Calculated properties

With rev-vdW-DF2, we obtain for the band of the rock of CH3 bonded to N (mixed with the rock of CH3 bonded to C; the higher in wavenumber of 2 such; 3 modes per cell) at the reacting site after the step O-H* + Hf(NEtMe)4 → O-Hf(NEtMe)3* + HNEtMe on Si(100)-(2×1) with 0.5 ML OH and 0.5 ML H (one of each on every dimer, OH all on one side of the row) (cell area 1.2 nm²) (remark: the product may have lower forms) a harmonic vibrational frequency (intensity-weighted average) of 1210 cm^-1.

Calculations on the band of the wag of SiH2 bonded to I and O (mixed with the bend of OH bonded to Si; one mode per cell) at the reacting site after the step O-H* + SiH2I2 → O-SiH2I* + HI on α-cristobalite SiO2(101) with a single-silanol density of 4.9 nm⁻² (cell area 1.6 nm²) with PBEsol (remark: such values missed their lab check in r2SCAN+rVV10; the product may have lower forms) yield a harmonic vibrational wavenumber ν̃ of 826 cm^-1.

With PBEsol, we obtain for the band of the O-H stretch of hydrogen-bonded OH bonded to two Hf (the higher in wavenumber of 2 such; one mode per cell) at the reacting site after the step O-H* + Hf(OMe)4 → O-Hf(OMe)3* + MeOH on hydroxylated monoclinic HfO2(-111), with 2.3 terminal OH and 2.3 bridging OH per nm² (1.3 nm² cell) (remark: such values missed their lab check in r2SCAN+rVV10; the product may have lower forms) a harmonic vibrational wavenumber ν̃ of 3221 cm^-1.

With PBEsol, we obtain for the band of the umbrella of CH3 bonded to C (2 modes per cell) at the reacting site after the step N-H* + Hf(MeCp)2Me(OMe) → N-Hf(MeCp)2(OMe)* + CH4 on β-Si3N4(0001) with 6.0 NH2/nm² and 6.0 NH/nm² (cell area 1.5 nm²) (remark: such values missed their lab check in r2SCAN+rVV10; the product may have lower forms) a harmonic vibrational frequency (intensity-weighted average) of 1337 cm^-1.